Task: estimate the r²SCAN result for Cl at the Σ3 (112)[1-10] symmetric tilt grain boundary in fcc Cu (most stable interstitial site, one solute atom per 0.63 nm²) (remark: this method missed its lab check).
Answer: solute segregation energy, referenced to a substitutional site in bulk Cu (negative values favour segregation) 0.03 eV

Task: estimate the RPBE result for In segregant at the N-terminated Cu(111)/WC-type TaN(0001) coincidence interface (one solute atom per 0.66 nm², matched at 4:3 surface cells, rotated by 30°, TaN strained by -0.6% and -0.6%) (remark: not checked against measurements; an idealized interface, with no sites tried inside the TaN).
Answer: energy change on moving the solute from a substitutional site in bulk Cu to the most stable segregation site -0.07 eV

Q: What does RPBE give for Ti at the coincidence interface of Cu(111) with bcc Ta(110) (one solute atom per 0.78 nm², matched at 14:10 surface cells, rotated by 10.2°, Ta strained by 3.1% and -2.7%) (remark: not checked against measurements; an idealized interface, with no sites tried inside the Ta)?
A: The energy change on moving the solute from a substitutional site in bulk Cu to the most stable segregation site is -0.36 eV.

Q: What does r²SCAN give for magnesium at the coincidence-lattice interface between the (111) face of Cu and the (0001) face of Ru (one solute atom per 0.72 nm², matched at 13:12 surface cells, rotated by 16.1°, Ru strained by -2.7% and -2.7%) (remark: not checked against measurements; an idealized interface, with no sites tried inside the Ru)?
A: The energy change on moving the solute from a substitutional site in bulk Cu to the most stable segregation site is -0.21 eV.

Task: estimate the r²SCAN result for Al at the coincidence interface of Cu(111) with β-Si3N4(0001) (substituting on the most compressed Cu site, one solute atom per 0.50 nm², matched at 9:1 surface cells, rotated by 0°, Si3N4 strained by -0.3% and -0.3%) (remark: not checked against measurements; an idealized interface, with no sites tried inside the Si3N4).
Answer: solute segregation energy, referenced to a substitutional site in bulk Cu (negative values favour segregation) 0.05 eV

Task: estimate the r²SCAN result for Ti at the Cu(111)/α-Al₂O₃(0001) coincidence interface with O-terminated α-Al₂O₃ (substituting on the most open Cu site, one solute atom per 0.72 nm², matched at 13:4 surface cells, rotated by 13.9°, Al2O3 strained by -4.2% and -4.2%) (remark: not checked against measurements; an idealized interface, with no sites tried inside the Al2O3; a lower, rearranged form isn't counted; the host has moments that may be an artifact).
Answer: solute segregation energy, referenced to a substitutional site in bulk Cu (negative values favour segregation) -0.29 eV

Task: estimate the PBEsol result for titanium at the coincidence-lattice interface between Cu(111) and the N-terminated (0001̄) face of wurtzite-structure AlN (one solute atom per 0.72 nm², matched at 13:9 surface cells, rotated by 13.9°, AlN strained by -2.2% and -2.2%) (remark: not checked against measurements; an idealized interface, with no sites tried inside the AlN).
Answer: energy change on moving the solute from a substitutional site in bulk Cu to the most stable segregation site -2.16 eV

Q: What does r²SCAN give for Mg at the Cu(111)/3C-SiC(111) coincidence interface with Si-terminated SiC (one solute atom per 0.72 nm², matched at 13:9 surface cells, rotated by 13.9°, SiC strained by -1.4% and -1.4%) (remark: not checked against measurements; an idealized interface, with no sites tried inside the SiC)?
A: The energy change on moving the solute from a substitutional site in bulk Cu to the most stable segregation site is -0.27 eV.

Task: estimate the r²SCAN result for Ti at the coincidence interface of Cu(111) with Ti-terminated TiN(111) (substituting for Cu 1.1 Å from the interface plane, one solute atom per 0.66 nm², matched at 4:3 surface cells, rotated by 30°, TiN strained by -2.4% and -2.4%) (remark: not checked against measurements; an idealized interface, with no sites tried inside the TiN).
Answer: solute segregation energy, referenced to a substitutional site in bulk Cu (negative values favour segregation) 0.06 eV

Task: estimate the RPBE result for Pd at the coincidence interface of Cu(111) with Ta-terminated trigonal Ta2N(0001) (one solute atom per 0.72 nm², matched at 13:9 surface cells, rotated by 13.9°, Ta2N strained by -1.2% and -1.2%) (remark: not checked against measurements; an idealized interface, with no sites tried inside the Ta2N).
Answer: energy change on moving the solute from a substitutional site in bulk Cu to the most stable segregation site -0.12 eV

Task: estimate the r²SCAN result for Cl at the coincidence interface of Cu(111) with O-terminated α-quartz SiO2(0001) (most stable interstitial site, one solute atom per 0.66 nm², matched at 4:1 surface cells, rotated by 0°, SiO2 strained by 2.8% and 2.8%) (remark: not checked against measurements; an idealized interface, with no sites tried inside the SiO2).
Answer: solute segregation energy, referenced to a substitutional site in bulk Cu (negative values favour segregation) -1.99 eV

Task: estimate the r²SCAN result for sulfur at the coincidence-lattice interface between the (111) face of Cu and the (0001) face of Ti (one solute atom per 0.66 nm², matched at 4:3 surface cells, rotated by 30°, Ti strained by -0.6% and -0.6%) (remark: not checked against measurements; an idealized interface, with no sites tried inside the Ti).
Answer: energy change on moving the solute from a substitutional site in bulk Cu to the most stable segregation site -1.26 eV